Simulation summary

tetragonal Sc3GaN4 [P4/mmm]
functional: DFT-r2SCAN
lattice constant a: 3.151 Å
lattice constant c: 8.835 Å

SrSbSe3, atomically thin sheet
functional: DFT-PBEsol
lattice constant a: 7.124 Å
mean distance to the nearest neighbour: 2.635 Å
height between the outermost atoms: 3.810 Å
mean distance from Sb to its 4 nearest neighbours: 2.580 Å

tetragonal Pb2HfTiO6 [P4mm]
functional: DFT-r2SCAN
lattice constant a: 5.653 Å
density: 9.097 g/cm³
mean distance to the nearest neighbour: 2.049 Å
mean distance from Ti to its 5 nearest neighbours: 1.934 Å

NiAs-type MgS [P63/mmc], Li substituting for Mg, 1 in 18
functional: DFT-PBEsol
lattice constant a: 3.611 Å
lattice constant c: 6.151 Å
mean distance from the doped site to its 6 nearest neighbours: 2.603 Å
change in volume per atom: -0.470 %

AgHf2Sb3 [P-4m2], Y substituting for Hf, 1 in 8
functional: DFT-PBEsol
lattice constant a: 3.981 Å
lattice constant c: 8.510 Å
mean distance from the doped site to its 9 nearest neighbours: 3.093 Å
change in volume per atom: 1.820 %

trigonal Si3GeSn2 [P3m1]
functional: DFT-PBE
lattice constant a: 4.188 Å
lattice constant c: 10.23 Å
density: 4.215 g/cm³
mean distance to the nearest neighbour: 2.458 Å
shortest distance between two atoms other than H: 2.358 Å

hexagonal In2GaAlO6 [P-6m2], Hg replacing In, 1 out of 6
functional: DFT-PBE
lattice constant a: 3.341 Å
lattice constant c: 12.19 Å
mean distance from the doped site to its 6 nearest neighbours: 2.330 Å
change in volume per atom: 1.249 %

trigonal Hf3ZrSe8 [P-3m1], I replacing Se (site 1 of 4), 4.17% I doping
functional: PBE+D3(BJ)
lattice constant a: 3.720 Å
lattice constant c: 24.54 Å
mean distance from the doped site to its 3 nearest neighbours: 2.976 Å
change in volume per atom: 1.043 %

trigonal InGa3S4 [P3m1], Ge replacing Ga (site 3 of 3), 16.7% Ge doping
functional: PBE+D3(BJ)
lattice constant a: 3.692 Å
lattice constant c: 15.50 Å
mean distance from the doped site to its 4 nearest neighbours: 2.411 Å
change in volume per atom: 1.351 %

rhombohedral InGa2Al2As5 [R3m], Sn replacing Ga (site 1 of 2), 25% Sn doping
functional: DFT-PBEsol
lattice constant a: 4.099 Å
lattice constant c: 50.88 Å
mean distance from the doped site to its 4 nearest neighbours: 2.688 Å
change in volume per atom: 3.509 %

rhombohedral W3Mo4 [R3m]
functional: DFT-PBEsol
lattice constant a: 4.441 Å
lattice constant c: 19.00 Å

cubic CoAl3 [Pm-3m]
functional: DFT-PBEsol
lattice constant a: 3.763 Å